Simulation summary

r²SCAN+rVV10//rev-vdW-DF2 run on the reaction 2 Ru(dmbd)(CO)3(g) + 3 SiH3CH3(g) → Ru2Si3(s) + 15/2 C2H2(g) + 6 CO(g) + 23/2 H2(g), dmbd: 2,3-dimethylbutadiene (remark: this method missed its lab check, putting depositions too far uphill) finished: electronic energy change of the reaction, ΔE = 25.50 eV, Gibbs reaction energy at 200 °C, all gases at 1 bar each = 10.09 eV, Gibbs reaction energy at 300 °C, all gases at 1 bar each = 7.40 eV, Gibbs reaction energy at 400 °C, all gases at 1 bar each = 4.69 eV
optB88-vdW//rev-vdW-DF2 run on MoCl5(g) + 13/4 SiH3Cl(g) → MoSi2(s) + 5/4 SiCl4(g) + 13/4 H2(g) + 13/4 HCl(g) (remark: this method missed its lab check, putting depositions too far uphill) finished: electronic energy change of the reaction, ΔE = -1.87 eV, Gibbs reaction energy at 200 °C, all gases at 1 bar each = -3.56 eV, Gibbs reaction energy at 300 °C, all gases at 1 bar each = -3.88 eV, Gibbs reaction energy at 400 °C, all gases at 1 bar each = -4.21 eV
RPBE//rev-vdW-DF2 run on reaction Ir(EtCp)(CO)2(g) + 1/2 H2O2(g) → Ir(s) + cyclo[C(CHCH3)CHCHCHCH](g) + 2 CO(g) + H2O(g) (remark: this method missed its lab check, putting depositions too far uphill) finished: electronic energy change of the reaction, ΔE = 0.55 eV, Gibbs reaction energy at 200 °C, all gases at 1 bar each = -1.45 eV, Gibbs reaction energy at 300 °C, all gases at 1 bar each = -1.82 eV, Gibbs reaction energy at 400 °C, all gases at 1 bar each = -2.20 eV
r²SCAN+rVV10//rev-vdW-DF2 run on reaction Ti(N(CH3)2)4(g) + 2 SiH4(g) → TiSi2(s) + 4 CH3NCH2(g) + 6 H2(g) (remark: this method missed its lab check, putting depositions too far uphill) finished: electronic energy change of the reaction, ΔE = 5.25 eV, Gibbs reaction energy at 200 °C, all gases at 1 bar each = 0.16 eV, Gibbs reaction energy at 300 °C, all gases at 1 bar each = -0.73 eV, Gibbs reaction energy at 400 °C, all gases at 1 bar each = -1.64 eV